Simulation summary

We ran HSE06 on r2SCAN geometries on an O atom (neighbours Ga at 1.84 Å (which has 3 O), Zn at 1.95 Å (4 O), Zn at 2.09 Å (4 O), In at 2.56 Å (6 O); 3.19 Å from the defect) at an O vacancy (charge +1; the missing O was bonded to 1 Ga and 2 Zn; nearest metals Ga at 1.7 Å, Zn at 2.1 Å, Zn at 2.4 Å, Ga at 3.2 Å and Ga at 3.4 Å) in a-InGaZnO4 (remark: not checked against measurements; a learned potential made the glass; it may ionize in a larger cell; this form is never the stable one in HSE06) and found that its isotropic ¹⁷O hyperfine constant a_iso is -55.0 MHz, its ¹⁷O HFC tensor principal value of least magnitude is -43.7 MHz, its intermediate-magnitude principal component of the oxygen-17 hyperfine interaction is -44.5 MHz and its principal ¹⁷O hyperfine coupling constant of largest magnitude is -76.9 MHz.